When RaSb2O6 in P-31m is calculated with PBEsol, the incompressibility is 91 GPa.

When Zr2VMnGe2 in P-4m2, No. 115 is calculated with PET-OMat-S (machine-learned potential), the incompressibility is 136 GPa.

We ran rVV10 on FeNb2S6 in Cm, No. 8 and found that its incompressibility is 51 GPa.

When Fe6CoNi3 in P4mm, No. 99 is calculated with SevenNet-l3i5 (machine-learned potential), the incompressibility is 89 GPa.

When ordered W0.2Mo0.8Ge2 in Fmmm, No. 69 is calculated with SevenNet-l3i5 (machine-learned potential), the incompressibility is 169 GPa.

We ran SevenNet-l3i5 (machine-learned potential) on Fe2PtB2 in P4/mbm and found that its incompressibility is 281 GPa.

We ran PBEsol on CaPd2NiGa4 in R-3m, No. 166 and found that its incompressibility is 87 GPa.

We ran HSE06 on Y2RhAl8 in P4/mmm, No. 123 and found that its incompressibility is 92 GPa.

We ran PBEsol on FrCdP in P4/nmm, No. 129 and found that its incompressibility is 20 GPa.

When Ti3Fe5RuGe3 in Imm2, No. 44 is calculated with HSE06, the incompressibility is 243 GPa.

When ordered In0.5Al0.5P0.5As0.5 in P2221, No. 17 is calculated with r2SCAN, the incompressibility is 73 GPa.

We ran PBEsol on Sc2Co2Si in C2/c, No. 15 and found that its incompressibility is 136 GPa.

When ordered Mg0.5Hg0.5Te0.75Se0.25 in Pm, No. 6 is calculated with r2SCAN, the incompressibility is 41 GPa.

We ran PBEsol on Rh2PdAl3 in P4/mmm, No. 123 and found that its incompressibility is 196 GPa.

When HfTe in P4/nmm, No. 129 is calculated with rev-vdW-DF2, the incompressibility is 51 GPa.

When Pt2Pd5 in C2/m, No. 12 is calculated with PET-OMAD-S (machine-learned potential), the incompressibility is 224 GPa.

When KZrTe2 in R3m, No. 160 is calculated with MACE-MPA-0 (machine-learned potential), the incompressibility is 31 GPa.

When CrIr5 in Amm2, No. 38 is calculated with r2SCAN, the incompressibility is 364 GPa.

When L12 ZnPt3 in Pm-3m is calculated with r2SCAN, the incompressibility is 236 GPa.

When BaAg2SnS2Se2 in C2, No. 5 is calculated with PBEsol, the incompressibility is 38 GPa.

We ran HSE06 on CdSiSbAs in I212121 and found that its incompressibility is 59 GPa.

We ran PBEsol on ScMn2Al5 in I4/mmm and found that its incompressibility is 114 GPa.

We ran SevenNet-l3i5 (machine-learned potential) on MgZr4Zn in P4/mmm and found that its incompressibility is 77 GPa.

When Fe2Pt4Pd3 in C2/m, No. 12 is calculated with SevenNet-0 (machine-learned potential), the incompressibility is 184 GPa.